DFT results

L12 LaPd3 (space group #221)
functional: GGA-PBE
avg. Fermi velocity vF: 7.336 10⁵ m/s

In2ScN3 (space group #164), lattice fixed to that of In2AlN3
functional: GGA-PBE
calculated minimum direct band gap: 1.465 eV

rocksalt ZrC (space group #225), biaxially strained by +0.75% in the (001) plane
functional: BLYP
calculated bandgap energy: 0.0 eV

CdZn3O4 (space group #8)
functional: PET-OMAD-S (machine-learned potential)
bulk modulus B: 129 GPa